Simulation summary

| Compound | Symmetry | Case | Functional | Result |
|---|---|---|---|---|
| Ir1 Nb1 Sr1 (100) | P4/nmm | thickness t = 11.3 Å | PBEsol | surface formation energy 1.44 J m-2 |
| F6 Rb3 Rh1 | P-1 | point defect Rb(i)^{0}, 30-atom host supercell | r2SCAN | max. displacement of host atoms 1.499 Å |